ScBr adsorbed on Al/Sc-terminated Al3Sc(111) precovered with 13.8 Al per nm², 1.16 nm² cell by rev-vdW-DF2 (remark: this method missed its lab check on clean surfaces) → formation energy, ΔE_form, using solid Sc, HBr gas and H2 gas as references -1.93 eV, change in adsorption energy relative to the clean surface (positive = weaker binding) 0.43 eV